Simulation summary

When B_{N}-Al_{B} in hexagonal boron nitride (at the measured lattice, charge +3, spin 1/2, about Cs symmetry, nucleus: B with 3 N at 1.42 to 1.51 Å, 2.55 Å from the atom with the most spin, mean of 2 alike) is calculated with DD-PBE0 on HSE06 geometries, the ¹¹B isotropic HFCC is 17.8 MHz, the ¹¹B anisotropic hyperfine constant b (A∥ = a + 2b) is 1.82 MHz, the nuclear quadrupole coupling constant of ¹¹B is 3.68 MHz and the spin-up minus spin-down electron count in the atom's Voronoi cell is 0.015 electrons.